Simulation summary

Ba₄SrAu₂S₈ in #139
functional: MACE-MPA-0 (machine-learned potential)
ΔH_f: -1.4 eV/atom